ωB97X-D3(BJ) gives the gas-phase ligand exchange CuI + Al(N(CH3)2)3 → Cu(N(CH3)2) + Al(N(CH3)2)2I a Cu-N distance (new bond in the first product) of 1.83 Å, a Cu-N Mayer bond order (new bond in the first product) of 0.94, a Hirshfeld charge on the Cu in the first product of 0.36 e, a Al-I distance (new bond in the second product) of 2.46 Å, a Al-I Mayer bond order (new bond in the second product) of 1.13 and a Hirshfeld charge on the Al in the second product of 0.52 e.